First-principles data

A neutral As vacancy in BaHfAs2 (R-3m) (28-atom cell, from the pure elements) was studied in r²SCAN+SOC (remark: doubtful: it includes the strain energy of another functional's geometry), where its formation enthalpy equals 3.21 eV.

a Ga₂Si₂O₇(010) slab (P2₁/c, no. 14) (14.1 Å film) was studied in DFT-LDA, where its calculated minimum direct energy gap equals 2.669 eV.

a Sc₂Rh₄Pt₂B(101) slab (I4/mmm, no. 139) (13.8 Å film) was studied in DFT (PBEsol), where its average DOS within approximately ±0.2 eV of the Fermi level equals 0.936 states/eV per atom.

Within DFT (PBEsol), Y substituting for La in MgLa2Zn (P4/mmm) (1 in 16) is found to have an average DOS within approximately ±0.4 eV of the Fermi level of 0.938 states/eV per atom.

Ru on the Fe site in magnesium ferrite (P2/m, no. 10) (1 in 8) was studied in WC, where its calculated maximum bandgap in the neighbourhood of the Fermi energy equals 0.208 eV and its calculated electronic gap between occupied and empty levels equals 0.208 eV.

Within HSEsol, MoCrP₄ (Cm, no. 8) is found to have a calculated VBM–CBM gap of 0.00 eV.

Within DFT (PBEsol), the (110) surface of CrMn2Si (Fm-3m) (9.8 Å film) (remark: doubtful) is found to have a vacuum work function of 4.92 eV.

The (110) surface of Cs2TlRuF6 (Fm-3m) (13.0 Å film) was studied in mBEEF, where its net magnetic moment μ equals 0.10 Bohr magnetons per atom.

Within DFT (PBEsol), In substituting for Sn (site 2 of 2) in MgSn3 (I4/mmm) (1 in 24) is found to have a lattice constant a of 4.557 Å, a c-axis lattice parameter of 9.629 Å, an avg. dopant–NN distance (12 neighbors) of 3.276 Å and a lattice volume change on a per-atom basis of -0.058 %.

Within r²SCAN+rVV10, the (001) surface of CrPd4 (I4/m) (3.9 Å film) (remark: not the ground state) is found to have a vacuum work function of 4.86 eV.

Within optPBE-vdW, B on the N site in CaCo₂Si₂N (I4/mmm, no. 139) (1 in 5) is found to have an average DOS within approximately ±0.4 eV of the Fermi level of 0.433 states/eV per atom.

Al on the Sn site (site 2 of 4) in a sheet of HfSn₄SSe₉ (12.5% Al) was studied in DFT (r2SCAN) (remark: doubtful), where its vacuum work function equals 6.32 eV.

A neutral S monovacancy in Al₂SSe₂ (I4₁md, no. 109) (30-atom cell) was studied in DFT (r2SCAN), where its calculated maximum bandgap in the neighbourhood of the Fermi energy equals 1.450 eV and its calculated electronic gap between occupied and empty levels equals 1.450 eV.

Within hybrid DFT (HSE06), the (100) surface of Zn2GaPN4 (I-4) (4.5 Å film) is found to have an electron affinity χ of 4.33 eV.

CuAsF₅ (C2/c, no. 15) was studied in SevenNet-0+D3(BJ) (machine-learned potential) (remark: not the ground state), where its Voigt–Reuss–Hill shear modulus equals 11.02 GPa, its modulus of elasticity (Hill average) equals 28.04 GPa and its isotropic Poisson ratio (VRH) equals 0.272.

a Heusler CeCu₂In(110) slab (4.7 Å film) was studied in DFT (PBEsol), where its vacuum work function equals 2.97 eV.